DFT results

Compound & Space group & System & Theory & Result \\
\hline
CrSnO$_{2}$ & P6$_{3}$/mmc & up-down-up-down spin configuration & GGA-PBEsol & mean distance to the nearest neighbour 2.080 Å \\
Cs$_{2}$YScSe$_{4}$ & P$\bar{3}$m1 & +1.2% biaxial strain parallel to (11$\bar{2}$0) & r²SCAN & volume 31.5 Å³ per atom \\
Li3SeH & Pm-3m & - & GGA-PBEsol & volume 12.1 Å³ per atom \\
Pt$_{5}$Cu & Amm2 & - & r²SCAN & volume 14.9 Å³ per atom \\